{"compound": "trigonal TaNbW4", "space_group": "P-3m1", "system": "titanium substituting for tantalum (Ti_Ta), 1-in-6 replacement", "method": "BEEF-vdW", "ΔE_sub [eV]": 0.1}
{"compound": "Nb3B4", "space_group": "C2/m", "system": "Cl substituting for B (9-fold site), 1 in 20", "method": "PBEsol", "ΔE_sub [eV]": 5.0}
{"compound": "orthorhombic In3Ga2Sb5", "space_group": "F222", "system": "arsenic substituting for antimony (As_Sb) (site 3 of 3), 1-in-15 replacement", "method": "LDA", "remark": "doubtful: it includes the strain energy of another functional's geometry", "ΔE_sub [eV]": -0.2}
{"compound": "orthorhombic Zr2Br5Cl", "space_group": "Amm2", "system": "niobium substituting for zirconium (Nb_Zr), 1-in-8 replacement", "method": "SevenNet-l3i5+D3(BJ) (machine-learned potential)", "ΔE_sub [eV]": 2.0}
{"compound": "trigonal Hf3Ti2Se9Te", "space_group": "P3m1", "system": "vanadium substituting for hafnium (site 1 of 3), 1-in-9 replacement", "method": "r2SCAN", "remark": "doubtful: it includes the strain energy of another functional's geometry", "ΔE_sub [eV]": 2.5}
{"compound": "monoclinic Sn5Ge8C", "space_group": "Cm", "system": "indium substituting for tin (In_Sn) (site 5 of 5), 1-in-15 replacement", "method": "PBEsol", "ΔE_sub [eV]": 0.3}
{"compound": "tetragonal Zr2TiSi2", "space_group": "P4/mbm", "system": "scandium substituting for titanium (Sc_Ti), 1-in-6 replacement", "method": "optB88-vdW", "remark": "doubtful: it includes the strain energy of another functional's geometry", "ΔE_sub [eV]": 0.0}
{"compound": "orthorhombic GaVO4 (gallium vanadate)", "space_group": "Cmcm", "system": "niobium substituting for vanadium (Nb_V), 1-in-6 replacement", "method": "PBEsol", "remark": "doubtful: two programs disagree under PBEsol", "ΔE_sub [eV]": -0.4}
{"compound": "trigonal Hf3Zr2Se6Te4", "space_group": "P3m1", "system": "tin substituting for zirconium (Sn_Zr) (site 1 of 2), 1-in-6 replacement", "method": "r²SCAN+D3(BJ)", "ΔE_sub [eV]": 3.6}
{"compound": "Cu2ZnSnS4", "space_group": "I-42m", "system": "Rh substituting for Sn, 1 in 5", "method": "HSE06", "remark": "doubtful: a missing or small moment may come from starting with too little spin, or none", "ΔE_sub [eV]": 2.1}
{"compound": "triclinic Zr2Mo2C3", "space_group": "P-1", "system": "boron substituting for carbon (B_C) (next to 3 Mo and 3 Zr), 1-in-15 replacement", "method": "HSE06", "ΔE_sub [eV]": 0.3}
{"compound": "hexagonal Y3Rh3In2", "space_group": "P6_3/mcm", "system": "silver substituting for indium (Ag_In), 1-in-8 replacement", "method": "BEEF-vdW", "remark": "doubtful: it includes the strain energy of another functional's geometry", "ΔE_sub [eV]": 0.6}
{"compound": "monoclinic Y4CuSeS2", "space_group": "P2/m", "system": "scandium substituting for yttrium (Sc_Y) (next to 2 Cu, 3 S and 1 Se), 1-in-16 replacement", "method": "HSE06", "ΔE_sub [eV]": 0.4}
{"compound": "triclinic Ta3Nb2TiC6", "space_group": "P-1", "system": "boron substituting for carbon (B_C) (next to 2 Nb, 3 Ta and 1 Ti), 1-in-12 replacement", "method": "r2SCAN", "ΔE_sub [eV]": 0.3}
{"compound": "orthorhombic CaTi3Bi4", "space_group": "Fmmm", "system": "vanadium substituting for titanium (site 2 of 2), 1-in-12 replacement", "method": "HSE06", "ΔE_sub [eV]": 0.9}
{"compound": "TiPdNi4", "space_group": "F-43m", "system": "Au substituting for Pd, 1 in 4", "method": "LDA", "remark": "doubtful: it includes the strain energy of another functional's geometry", "ΔE_sub [eV]": 0.0}